Calculated properties

| Compound | Space group | Method | DOS at the Fermi level [per eV per atom] |
|---|---|---|---|
| Ba3Pd4Zn2 | C2/m | DFT-r2SCAN | 0.51 |
| Fe2SbAs3 | Pm | DFT-r2SCAN | 0.21 |
| Ca₂Mg₃Pt₂Sn intermetallic | #8 | DFT-r2SCAN | 0.41 |
| Mg₄Zn₅ intermetallic | #139 | DFT-r2SCAN | 0.29 |
| Ti₂Rh₃Al intermetallic | #164 | DFT-r2SCAN | 0.79 |
| Mg₈IrPt₂ intermetallic | #12 | DFT-r2SCAN | 0.34 |
| C₂CuSSc₄ | #187 | DFT-r2SCAN | 0.41 |
| iron nickel boride Fe₂NiB | #82 | DFT-r2SCAN | 0.60 |